{"compound": "gaseous VOBr3", "system": "name: tribromooxovanadium", "method": "binary-encounter-Bethe (BEB) theory on G0W0 levels//ωB97X-D3(BJ)", "remark": "not checked against measurements", "total electron-impact ionization cross section at 100 eV [Å²]": 16.2, "total electron-impact ionization cross section at 200 eV [Å²]": 12.7, "total electron-impact ionization cross section at 500 eV [Å²]": 7.38, "total electron-impact ionization cross section at 1000 eV [Å²]": 4.46}
{"compound": "gaseous RuOCl4", "system": "name: tetrachlorooxoruthenium", "method": "binary-encounter-Bethe (BEB) theory on G0W0 levels//ωB97X-D3(BJ)", "remark": "not checked against measurements", "total electron-impact ionization cross section at 100 eV [Å²]": 19.2, "total electron-impact ionization cross section at 200 eV [Å²]": 15.2, "total electron-impact ionization cross section at 500 eV [Å²]": 8.93, "total electron-impact ionization cross section at 1000 eV [Å²]": 5.41}